Simulation summary

r2SCAN shifted to the HSE06 gap run on monoclinic SrCaZn2As3 in C2/m finished: calculated absorption edge offset above Eg = 0.50 eV, photon energy at which the direct absorption coefficient reaches 10 μm⁻¹ = 1.86 eV, direct absorption coefficient at 589 nm = 15 per μm, theoretical maximum power conversion efficiency of a 0.5 μm thick solar cell from direct absorption = 20.1 %
r2SCAN shifted to the HSE06 gap run on Ca2AlSbO6 in P21/c finished: photon energy at which the direct absorption coefficient reaches 1 μm⁻¹ = 5.55 eV, calculated absorption edge offset above Eg = 0.40 eV, photon energy at which the direct absorption coefficient reaches 10 μm⁻¹ = 5.87 eV, direct absorption coefficient at 589 nm = 0.00 per μm, theoretical maximum power conversion efficiency of a 0.5 μm thick solar cell from direct absorption = 0.0 %
r2SCAN shifted to the HSE06 gap run on monoclinic CsCrP2S7 in C2 finished: RI (λ = 589 nm, ⊥ ab plane) = 2.15, refractive index nb at 589 nm = 2.33, refractive index along the a axis at 589 nm = 2.39
r2SCAN run on monoclinic Hf5In2 in C2/m finished: enthalpy of formation = -0.15 eV per atom
r2SCAN+rVV10 shifted to the HSE06 gap run on orthorhombic SrYAgSe3 in Cmcm finished: calculated absorption edge offset above Eg = 0.34 eV, photon energy at which the direct absorption coefficient reaches 10 μm⁻¹ = 3.41 eV, direct absorption coefficient at 589 nm = 0.00 per μm, theoretical maximum power conversion efficiency of a 0.5 μm thick solar cell from direct absorption = 9.7 %
r2SCAN run on monoclinic KNa3WO5 in C2/m finished: electron effective mass = 5.50 m_e
r2SCAN run on Zr2CN in R-3m finished: zirconium electric field gradient (Vzz) = 0.37 ×10²¹ V/m², asymmetry parameter η of the Zr EFG tensor = 0.00, Zr quadrupolar coupling constant CQ (absolute value) = 1.57 MHz, max. NQR freq. (Zr) = 0.470 MHz, carbon electric field gradient (Vzz) = 0.13 ×10²¹ V/m², asymmetry parameter η of the C EFG tensor = 0.00
r2SCAN+U run on tetragonal NaCeMo2O8 in I-4 finished: electron density-of-states effective mass = 4.4 m_e, electron effective density of states (Nc) at 300 K = 2.3e+20 cm^-3, spacing of the two lowest conduction bands in the spin channel of the CBM = 0.14 eV, separation between the spin-up and spin-down conduction band minima = 0.00 eV, mh* (DOS) = 23 m_e, effective density of states in the valence band at 300 K = 2.7e+21 cm^-3
r2SCAN run on SrGa3Al4 in P4/mmm finished: reflectivity (450 nm) = 70 %, reflectivity (550 nm) = 60 %, reflectivity (633 nm) = 66 %, reflectivity (650 nm) = 66 %
r2SCAN run on rhombohedral Tl3MoO3F3 in R3 finished: electron effective mass in the ab plane = 2.8 m_e, conduction-band effective mass along c = 3.6 m_e
r2SCAN+rVV10 run on C3H14FGe2InN2O7 in P-1 finished: enthalpy of formation = -0.93 eV per atom
r2SCAN run on Hf2Pd3 in C2/m finished: reflectivity (450 nm) = 39 %, reflectivity (550 nm) = 37 %, reflectivity (633 nm) = 41 %, reflectivity (650 nm) = 41 %